## Fe9Ge in C2/m, no spin
GGA-PBEsol results
a: 12.49 angstrom
cell parameter along the b axis: 3.751 angstrom
lattice parameter c: 4.853 angstrom

## Hg2MgS3 in Cc, -1.2% uniaxial strain along [010]
HSE06 results
a: 7.181 angstrom
cell parameter along the b axis: 12.22 angstrom
lattice parameter c: 7.206 angstrom
density: 5.837 g/cm3
mean nearest-neighbour (NN) spacing: 2.485 angstrom
shortest bond length from S to its first coordination sphere: 2.444 angstrom

## Sc2VSi2 in C2/m
GGA-PBE results
a: 10.97 angstrom
cell parameter along the b axis: 3.822 angstrom
lattice parameter c: 9.690 angstrom
conventional unit-cell parameter β: 119.5 °

## Ca2GeSiSr2 in Imma, -3% biaxial strain in the (001) plane
HSE06 results
a: 6.788 angstrom
cell parameter along the b axis: 6.787 angstrom
lattice parameter c: 15.92 angstrom
density: 3.225 g/cm3
mean nearest-neighbour (NN) spacing: 3.086 angstrom
shortest bond length from Ge to its first coordination sphere: 3.046 angstrom

## RhSn2 in I4/mcm, +1% biaxial strain in the (110) plane
r²SCAN results
a: 6.443 angstrom
lattice parameter c: 5.785 angstrom
density: 9.413 g/cm3
mean nearest-neighbour (NN) spacing: 2.809 angstrom
shortest bond length from Sn to its first coordination sphere: 2.800 angstrom
distance from Sn to its farthest first-shell neighbor: 3.574 angstrom
observed: unstrained RhSn2 (CoGe2 type): density = 9.39 g/cm³ (low-temperature form); unstrained RhSn2 (high-temperature form, CuAl2 type (C16), I4/mcm): a = 6.412, c = 5.655 Å (X-ray diffraction)

## InSe, sheet
r²SCAN results
a: 4.036 angstrom
mean nearest-neighbour (NN) spacing: 2.651 angstrom
thickness between the outermost atoms: 5.328 angstrom

## As2KMg4P in P4/mmm
HSE06 results
a: 4.389 angstrom
lattice parameter c: 10.29 angstrom
density: 2.655 g/cm3
mean nearest-neighbour (NN) spacing: 2.757 angstrom
shortest bond length from Mg to its first coordination sphere: 2.592 angstrom
distance from Mg to its farthest first-shell neighbor: 2.733 angstrom

## AlBrI2 in P-1, at 4 GPa
HSE06+D3 results
a: 6.639 angstrom
cell parameter along the b axis: 6.871 angstrom
lattice parameter c: 7.387 angstrom
density: 4.786 g/cm3
mean nearest-neighbour (NN) spacing: 2.376 angstrom
shortest bond length from Br to its first coordination sphere: 2.244 angstrom